First-principles data

According to r2SCAN+U, NaFe$_{3}$(SO$_{4}$)$_{2}$(OH)$_{6}$ (C2, No. 5) has a r.m.s. amplitude of vibration of hydrogen parallel to the a axis at 298 K of 0.179 Å, an rms vibrational amplitude of H in the b direction at 298 K of 0.143 Å, a 298 K rms displacement ⟨u_c²⟩^(1/2) of hydrogen atoms of 0.170 Å, a r.m.s. amplitude of vibration of sulfur parallel to the a axis at 298 K of 0.072 Å, an rms vibrational amplitude of S in the b direction at 298 K of 0.089 Å and a 298 K rms displacement ⟨u_c²⟩^(1/2) of sulfur atoms of 0.078 Å.
At the r2SCAN meta-GGA level, Ca$_{2}$LaSbO$_{6}$ (Pc, No. 7) (remark: signs depend on the cell's orientation) shows a Pockels coefficient r$_{23}$ of -1.84 pm/V, a Pockels coefficient r$_{51}$ of 1.72 pm/V, a Pockels coefficient r$_{42}$ of -1.65 pm/V, a Pockels coefficient r$_{13}$ of 1.50 pm/V, a Pockels coefficient r$_{11}$ of -1.42 pm/V and a Pockels coefficient r$_{31}$ of 1.36 pm/V.
At the r2SCAN meta-GGA level, Li2PdP2O7 (Imma) shows a mean on-site interatomic force constant (IFC) for Li of 65 N/m, a mean on-site interatomic force constant (IFC) for Pd of 353 N/m, a mean on-site interatomic force constant (IFC) for P of 993 N/m and a mean on-site interatomic force constant (IFC) for O of 367 N/m.
At the r2SCAN meta-GGA level, TiRu$_{7}$O$_{16}$ (Immm, No. 71) (at T = 600 K) shows an ω at 50% κ$_{ph}$ accumulation of 73 cm-1 and an ω at 90% κ$_{ph}$ accumulation of 216 cm-1.